Simulation summary

When Sr2Cu in Pnma is calculated with r²SCAN+rVV10, the normalized first moment of the occupied Cu 3d projected density of states about EF is -2.98 eV.
When Ce6TaO12 in R-3 is calculated with r²SCAN+U, the normalized first moment of the occupied Ce 4f projected density of states about EF is -0.73 eV.
We ran DFT-r2SCAN on LaCeZn₂As₂O₂ in P4mm and found that its normalized first moment of the occupied Ce 4f projected density of states about EF is -0.59 eV.
When Sr₂Ga in I4/mmm is calculated with r²SCAN+rVV10, the normalized first moment of the occupied Ga 4s projected density of states about EF is -5.76 eV.
We ran r²SCAN+U on CuMnFe4O8 in F-43m and found that its normalized first moment of the occupied Cu 3d projected density of states about EF is -2.21 eV, its normalized first moment of the occupied Mn 3d projected density of states about EF is -2.25 eV and its normalized first moment of the occupied Fe 3d projected density of states about EF is -6.25 eV.